Calculated properties

Task: estimate the r2SCAN result for NiCu3Zn2 (space group C2/m).
Answer: plasma frequency 6.15 eV, rms Fermi velocity 7.84 ×10⁵ m/s, resistivity times mean free path 10.8 ×10⁻¹⁶ Ω m², lowest plasma frequency 5.06 eV, highest plasma frequency 7.14 eV and resistivity times mean free path along best axis 8.20 ×10⁻¹⁶ Ω m²

Task: estimate the r2SCAN result for Sm2Zn(SO4)2(TeO3)2 (space group P-1).
Answer: bulk modulus 47 GPa